First-principles data

Calculations on a neutral antimony vacancy (site 3 of 6) in InGa₂Sb₃ (P1) (24-atom supercell) with DFT (PBEsol) yield an average outward breathing displacement of the defect's nearest neighbours of -0.334 angstrom and a largest host-atom relaxation distance of 0.812 angstrom.
With DFT (PBE), we obtain for a neutral copper-on-silver antisite defect in Cu₃AgBr₄ (P-42m) (32-atom supercell, -2% in-plane biaxial strain, (001)-oriented in the ordered crystal's frame) an average outward breathing displacement of the defect's nearest neighbours of -0.198 angstrom and a largest host-atom relaxation distance of 0.198 angstrom.
Calculations on a neutral potassium vacancy in KBi₂ (Fd-3m) (24-atom supercell) with DFT (r2SCAN) yield an average outward breathing displacement of the defect's nearest neighbours of -0.024 angstrom and a largest host-atom relaxation distance of 0.230 angstrom.
With rev-vdW-DF2, we obtain for a neutral selenium vacancy (site 3 of 3) in ordered MoS₀.₅Se₁.₅ (P-1) (24-atom supercell) an average outward breathing displacement of the defect's nearest neighbours of -0.045 angstrom and a largest host-atom relaxation distance of 0.054 angstrom.
With DFT (PBE), we obtain for a neutral C vacancy in 2H-SiC (P63mc) (under +1.5% of biaxial strain in the (0001) plane, 36-atom cell) an average outward breathing displacement of the defect's nearest neighbours of -0.013 angstrom and a largest host-atom relaxation distance of 0.045 angstrom.
Calculations on a neutral nitrogen vacancy (site 5 of 6) in GaAl₂N₃ (Cm) (36-atom supercell) with DFT (PBE) yield an average outward breathing displacement of the defect's nearest neighbours of -0.068 angstrom and a largest host-atom relaxation distance of 0.105 angstrom.
Calculations on a neutral germanium vacancy (site 2 of 7) in PbGe₇ (P3m1) (32-atom supercell) with DFT (PBEsol) yield an average outward breathing displacement of the defect's nearest neighbours of -0.429 angstrom and a largest host-atom relaxation distance of 0.465 angstrom.
Calculations on a neutral tin vacancy (6-fold site) in Pt₂Sn₃ (P6₃/mmc) (30-atom supercell) with DFT (PBEsol) yield an average outward breathing displacement of the defect's nearest neighbours of 0.147 angstrom and a largest host-atom relaxation distance of 0.206 angstrom.
Calculations on a neutral titanium vacancy in titanium monosilicide (Cmmm) (32-atom supercell) with DFT (r2SCAN) yield an average outward breathing displacement of the defect's nearest neighbours of -0.059 angstrom and a largest host-atom relaxation distance of 0.136 angstrom.
With DFT (PBE), we obtain for a neutral tantalum-on-antimony antisite defect in TaSbO₅ (C2/m) (28-atom supercell) an average outward breathing displacement of the defect's nearest neighbours of 0.001 angstrom and a largest host-atom relaxation distance of 0.058 angstrom.
With DFT (PBEsol), we obtain for a neutral indium-on-silver antisite defect in chalcopyrite silver indium sulfide (I-42d) (32-atom supercell) an average outward breathing displacement of the defect's nearest neighbours of 0.204 angstrom and a largest host-atom relaxation distance of 0.211 angstrom.
Calculations on a neutral zirconium-on-barium antisite defect in Ba₂ZrSnO₆ (I4/m) (30-atom supercell) with DFT (PBEsol) yield an average outward breathing displacement of the defect's nearest neighbours of -0.135 angstrom and a largest host-atom relaxation distance of 1.660 angstrom.
Calculations on a neutral germanium-on-silicon antisite defect in ZrSnGeSi₃N₈ (R3m) (28-atom supercell) with DFT (r2SCAN) yield an average outward breathing displacement of the defect's nearest neighbours of 0.064 angstrom and a largest host-atom relaxation distance of 0.077 angstrom.
Calculations on a neutral copper vacancy (site 3 of 5) in Cu₇Zn (P2/m) (32-atom supercell) with DFT (PBEsol) yield an average outward breathing displacement of the defect's nearest neighbours of -0.024 angstrom and a largest host-atom relaxation distance of 0.039 angstrom.
Calculations on a neutral Li vacancy in LiI (P63mc) (under -1.2% of biaxial strain in the (0001) plane, 36-atom cell) with DFT (PBE) yield an average outward breathing displacement of the defect's nearest neighbours of -0.004 angstrom and a largest host-atom relaxation distance of 0.054 angstrom.
Calculations on a neutral strontium vacancy in Sr₂ZrRuO₆ (I4/m) (30-atom supercell) with DFT (r2SCAN) yield an average outward breathing displacement of the defect's nearest neighbours of 0.057 angstrom and a largest host-atom relaxation distance of 0.266 angstrom.